formula  symmetry  case  method  remark  result
IrKCs2O6  Fm-3m  chlorine at the oxygen position, 1 in 24  PBEsol  doubtful  net spin moment of the cell 0.250 μB; largest spin moment on one atom 0.074 μB
zinc-blende TiC  F-43m  neutral Cu interstitial, 54-atom cell  r2SCAN  doubtful: two programs disagree under PBEsol  net spin moment of the cell 0.996 μB
NbK3O8  I-42m  barium at the potassium position (8-fold site), 1 in 12  PBEsol  doubtful  net spin moment of the cell 0.013 μB; largest spin moment on one atom 0.112 μB
Fe3Sr4LiO12  Im-3m  neutral oxygen-site vacancy (next to 1 Fe), 40-atom cell  HSE06  doubtful  net spin moment of the cell 20 μB
Zn2Cd5S7  Cm  neutral zinc-site vacancy (site 2 of 2), 28-atom cell  LDA  doubtful: the moment doesn't fit the electron count, so bands are partly filled on this k-mesh  net spin moment of the cell 0.828 μB; largest spin moment on one atom 0.313 μB
ScLa3O6  Cmc21  hydrogen at the oxygen position (site 1 of 4), 1 in 24  PBEsol  -  net spin moment of the cell 1 μB; largest spin moment on one atom 0.077 μB
Al4NP3  R3m  silicon at the phosphorus position (site 3 of 3), 1 in 12  HSE06  doubtful  net spin moment of the cell 0.000 μB; largest spin moment on one atom 0.000 μB
Y2Sc5InN8  P4/mmm  neutral Sc vacancy (site 1 of 2), 32-atom cell  PBEsol  doubtful: the moment doesn't fit the electron count, so bands are partly filled on this k-mesh  net spin moment of the cell 0.773 μB; largest spin moment on one atom 0.103 μB
Ba2F2BrI  P4mm  neutral hydrogen interstitial defect, 24-atom cell  Hartree-Fock  -  net spin moment of the cell 1 μB; largest spin moment on one atom 0.792 μB
Li3IrO4  P-1  K substituting for Li (site 1 of 2), 1 in 18  r²SCAN+D3(BJ)-ATM  -  net spin moment of the cell 0.000 μB; largest spin moment on one atom 0.941 μB
CuMoO4-III  P-1  Hf substituting for Cu, 1 in 4  r²SCAN+rVV10  not the ground state  net spin moment of the cell 1 μB; largest spin moment on one atom 0.329 μB
hawleyite (cadmium sulphide)  -  germanium at the sulfur position, 1 in 16  HSE06  -  net spin moment of the cell 2 μB; largest spin moment on one atom 0.531 μB